Simulation summary

* monoclinic Sn₂Ge₃C (space group Cm, #8): HSE06 electronic DOS in a window of about ±0.4 eV centered on the Fermi energy 0.107 states/eV per atom
* tetragonal Hf₅Fe₄Al (space group P4/mmm, #123), Zr on the Hf site (site 1 of 3), substituted fraction x = 1/20: rMS-RPBEl electronic DOS in a window of about ±0.4 eV centered on the Fermi energy 0.497 states/eV per atom, DOS spin polarization near E_F 36.62 %, net μ_spin per cell 4.24 μ_B, largest local spin magnetic moment μ_spin 0.952 μ_B
* tetragonal La₂Cu₃ZnAl₄ (space group P4̄m2, #115): PBEsol electronic DOS in a window of about ±0.4 eV centered on the Fermi energy 0.596 states/eV per atom
* tetragonal samarium vanadate (space group I4₁/a, #88): PBEsol electronic DOS in a window of about ±0.4 eV centered on the Fermi energy 1.063 states/eV per atom, DOS spin polarization near E_F 99.98 %, largest local spin magnetic moment μ_spin 4.945 μ_B
* tetragonal Cu₅AlP (space group P4/mmm, #123), Te on the P site, substituted fraction x = 1/4: HSE06 electronic DOS in a window of about ±0.4 eV centered on the Fermi energy 0.223 states/eV per atom
* monoclinic Bi₄P₄TeS₃ (space group Pm, #6): r2SCAN electronic DOS in a window of about ±0.4 eV centered on the Fermi energy 0.098 states/eV per atom
* orthorhombic SnGe₇ (space group Imm2, #44), neutral missing Sn atom, 32-atom simulation cell: HISS electronic DOS in a window of about ±0.4 eV centered on the Fermi energy 0.112 states/eV per atom
* cubic SrPdAg₄ (space group F4̄3m, #216), Y on the Sr site, substituted fraction x = 1/4: PBEsol (remark: doubtful: the average over energy may be far from the value at the Fermi level itself, and can even change the other way) electronic DOS in a window of about ±0.4 eV centered on the Fermi energy 0.337 states/eV per atom
* tetragonal Pd₂CuIn (space group P4/mmm, #123), neutral Cu on the Pd site, 32-atom simulation cell: r2SCAN+SOC electronic DOS in a window of about ±0.4 eV centered on the Fermi energy 0.262 states/eV per atom
* orthorhombic ZrTi₂Co₂Si₃ (space group Cmcm, #63): HSE06 electronic DOS in a window of about ±0.4 eV centered on the Fermi energy 0.508 states/eV per atom, mixing energy relative to Zr₃Co₂Si₃ and Ti₃Co₂Si₃ in the Cmcm structure 18.72 meV per atom
* Pd (space group Fm-3m), Ta substituting for Pd, 1.85% Ta: PBEsol electronic DOS in a window of about ±0.4 eV centered on the Fermi energy 1.612 states/eV per atom
* cubic Fe₁₁Si₅ (space group Pm3̄m, #221): HSEsol electronic DOS in a window of about ±0.4 eV centered on the Fermi energy 0.443 states/eV per atom, DOS spin polarization near E_F -39.34 %, largest local spin magnetic moment μ_spin 2.928 μ_B
* Hf4Zr2CN5 (space group C2/m), neutral N vacancy (site 3 of 3), 36-atom cell: r2SCAN electronic DOS in a window of about ±0.4 eV centered on the Fermi energy 0.286 states/eV per atom
* trigonal Ca₃YAl₈ (space group P3m1, #156), Si on the Al site (site 3 of 4), substituted fraction x = 1/24: PBEsol electronic DOS in a window of about ±0.4 eV centered on the Fermi energy 0.521 states/eV per atom
* hexagonal Mg₃PdAl₃Ge₂ (space group P6̄2m, #189): PBEsol electronic DOS in a window of about ±0.4 eV centered on the Fermi energy 0.236 states/eV per atom, Hill-averaged shear modulus G_H 42.41 GPa, Young's modulus E in the Hill approximation 108.4 GPa, single-crystal elastic constant C11 141.4 GPa, single-crystal elastic constant C12 50.46 GPa, single-crystal elastic constant C13 54.61 GPa
* orthorhombic Cu₂Fe₂Co₂SnGe₃ (space group Pmm2, #25): AM05 electronic DOS in a window of about ±0.4 eV centered on the Fermi energy 0.745 states/eV per atom, DOS spin polarization near E_F -7.59 %, largest local spin magnetic moment μ_spin 0.726 μ_B